Calculated properties

We ran PBEsol on F_Si (site 1 of 3) in orthorhombic BaSi₂ (doped with 3.12% fluorine) and found that its total magnetic moment per cell is 1 μ_B.
We ran LDA on I substituting for S (site 4 of 4) in BiS2 (C2/m) (1 in 24) and found that its total magnetic moment per cell is 0.998 μ_B and its maximum site-projected spin moment is 0.307 μ_B.
We ran PBEsol on Sb_Ti in TiGe₃O₈ (Pmmm) (substituted fraction x = 1/4) and found that its total magnetic moment per cell is 0.926 μ_B and its maximum site-projected spin moment is 0.273 μ_B.
When Al_P[0] (site 1 of 3) in Ga₆Al₂P₃As₅ (Pm) (32-atom simulation cell) is calculated with DD-r2SCANH (remark: doubtful: the k-mesh, or the interpolation on it, may be too coarse), the total magnetic moment per cell is 0.000 μ_B and the maximum site-projected spin moment is 0.000 μ_B.
When V_N[0] (site 1 of 4) in Ga₃AlN₄ (Fmm2) (32-atom simulation cell) is calculated with r²SCAN, the total magnetic moment per cell is 1 μ_B and the maximum site-projected spin moment is 0.098 μ_B.
When In_Si (site 2 of 2) in α-Si₃N₄ (P31c) (substituted fraction x = 1/12) is calculated with PBEsol (remark: doubtful: the moment doesn't fit the electron count, so bands are partly filled on this k-mesh), the total magnetic moment per cell is 0.500 μ_B and the maximum site-projected spin moment is 0.126 μ_B.
We ran LDA on P_S in GaSF (Pnnm) (substituted fraction x = 1/8) and found that its total magnetic moment per cell is 1 μ_B and its maximum site-projected spin moment is 0.313 μ_B.
We ran PBEsol on V_Sb[0] in LiMnSb (P4/nmm) (24-atom simulation cell) (remark: doubtful) and found that its total magnetic moment per cell is 0.332 μ_B and its maximum site-projected spin moment is 3.820 μ_B.
We ran r²SCAN on Cl_O (site 1 of 3) in Ba₂CuSi₂O₇ (P4̄2₁m) (substituted fraction x = 1/28) and found that its total magnetic moment per cell is 3 μ_B and its maximum site-projected spin moment is 0.628 μ_B.
We ran r2SCAN+rVV10 on Ga_Ge in perovskite-type CdGeO₃ (substituted fraction x = 1/8) (remark: doubtful: the moment doesn't fit the electron count, so bands are partly filled on this k-mesh) and found that its total magnetic moment per cell is 0.585 μ_B and its maximum site-projected spin moment is 0.032 μ_B.
When V_S[0] in Na₆S₂O₉ (I4/mmm) (34-atom simulation cell) is calculated with MS-B86bl, the total magnetic moment per cell is 6 μ_B and the maximum site-projected spin moment is 1.259 μ_B.
We ran HISS on Pd_Ni in NiCu₂O₄ (Fddd) (substituted fraction x = 1/4) and found that its total magnetic moment per cell is 8 μ_B and its maximum site-projected spin moment is 2.094 μ_B.